{"compound": "alpha-MgH2", "space_group": "P42/mnm", "system": "(100) surface, 13.5 Å film", "method": "r2SCAN+D3(BJ)", "computed bandgap [eV]": 3.95}
{"compound": "tin dioxide(010) surface", "space_group": "No. 61", "system": "14.5 Å slab", "method": "PBE+D3", "remark": "doubtful: it includes the strain energy of another functional's geometry", "surface energy γ [J m-2]": 1.55}